When the (010) surface of WMo4Ge10 (Fmmm) (8.2 Å film) is calculated with SevenNet-l3i5 (machine-learned potential), the surface energy per unit area is 0.85 J m⁻².
We ran BLYP on IrLa2Pd(110) surface (P4/mmm) (5.0 Å film) (remark: doubtful: it includes the strain energy of another functional's geometry) and found that its surface energy per unit area is 0.60 J m⁻².
When neutral V_H (6-fold site) in Fr2H4Mg (I4/mmm) (35-atom cell) is calculated with r²SCAN+D3(BJ)-ATM, the total spin magnetic moment of the cell is 1 μB and the largest local magnetic moment (spin contribution) is 0.019 μB.
When FePt2(001) surface (I4/mmm) (11.3 Å film) is calculated with HSEsol (remark: doubtful: it includes the strain energy of another functional's geometry), the surface energy per unit area is 1.73 J m⁻².
When Hf2PtSi2(100) surface (P4/mbm) (12.6 Å film) is calculated with HSE (remark: doubtful: it includes the strain energy of another functional's geometry), the surface energy per unit area is 2.04 J m⁻².
When C6FeN6Pb2 (P-3) is calculated with LDA+U (remark: doubtful: it relaxed to a cell whose proportions differ from the given one's by over 8%), the cell volume per atom is 15.3 A^3/atom.
When Fe_Co in CoInSc3 (P6_3/mmc) (1 in 6) is calculated with SCAN+rVV10 (remark: doubtful: it includes the strain energy of another functional's geometry), the substitution energy is 0.81 eV.
We ran r²SCAN+SOC on NbTi2(001) surface (I4/mmm) (13.1 Å film) and found that its calculated band gap is 0.00 eV. Experiment gives bulk NbTi2 (phase not stated) a band gap of 0 eV (a metal, no gap).
When Fe_Li in ilmenite-type lithium niobate (1 in 8) is calculated with WC, the total spin magnetic moment of the cell is 3 μB and the largest local magnetic moment (spin contribution) is 3.281 μB.
When CrIr3 (Pm-3m) is calculated with BEEF-vdW, the DOS within ~0.4 eV of EF is 0.792 states/eV per atom, the degree of spin polarisation around EF is 37.15 % and the largest local magnetic moment (spin contribution) is 1.800 μB.
We ran r²SCAN+D4 on Cu substituting for Cd (site 2 of 3) in Cd2HgS3 (P1) (1 in 12) (remark: doubtful: it includes the strain energy of another functional's geometry) and found that its substitution energy is 1.68 eV.
When neutral V_Zn (site 4 of 5) in ordered Hg0.375Zn0.625S0.125Se0.875 (Pm) (32-atom cell) is calculated with HSE, the calculated max. energy gap near EF is 1.214 eV and the calculated occupied-unoccupied gap is 0.000 eV.